r2SCAN+D3(BJ) predicts that TiZr₃Se₁₂ (space group Cm, #8) has an energy relative to the composition-weighted average of ZrSe₃ and TiSe₃ in their P21/m forms of 7.642 meV atom⁻¹.